Computed values

* ZrTa₂Rh₉ (P3̄m1, no. 164): r²SCAN density 13.02 g/cm³, mean distance to the nearest neighbour 2.720 Å, lattice constant a 5.494 Å, lattice constant c 6.729 Å, mean distance from Ta to its 12 nearest neighbours 2.738 Å, mean distance from Zr to its 12 nearest neighbours 2.765 Å
* Sc₅YN₆ (P2/m, no. 10): r²SCAN density 4.582 g/cm³, mean distance to the nearest neighbour 2.258 Å, lattice constant a 5.612 Å, lattice constant b 3.238 Å, lattice constant c 7.931 Å, β of the conventional cell 90.02 °
* PdBr₄ (I4₁md, no. 109): r²SCAN density 5.200 g/cm³, mean distance to the nearest neighbour 2.483 Å, lattice constant a 8.330 Å, lattice constant c 7.843 Å, mean distance from the Br site to its first shell of neighbours 2.527 Å
* LiBa2NTe (P4/mmm): r²SCAN density 5.081 g/cm³, mean distance to the nearest neighbour 2.708 Å, lattice constant a 5.651 Å, lattice constant c 4.331 Å, mean distance from the Ba site to its 2 nearest neighbours 2.825 Å
* PdCuO₂ (C2/m, no. 12): r²SCAN density 6.558 g/cm³, mean distance to the nearest neighbour 1.873 Å, lattice constant a 11.85 Å, lattice constant b 3.032 Å, lattice constant c 6.222 Å, β of the conventional cell 113.7 °
* WPt3 (P4/mmm): PBEsol density 21.20 g/cm³, mean distance to the nearest neighbour 2.733 Å, lattice constant a 2.748 Å, lattice constant c 7.979 Å, mean distance from the W site to its 12 nearest neighbours 2.735 Å
* CaMg (Cmmm): PBEsol density 1.766 g/cm³, mean distance to the nearest neighbour 3.400 Å, mean distance from Mg to its 12 nearest neighbours 3.575 Å, mean distance from Ca to its 12 nearest neighbours 3.575 Å
* CrC₄ (P4/mnc, no. 128): PBEsol density 3.644 g/cm³, mean distance to the nearest neighbour 1.543 Å, lattice constant a 5.999 Å, lattice constant c 2.533 Å, mean distance from the C site to its first shell of neighbours 1.994 Å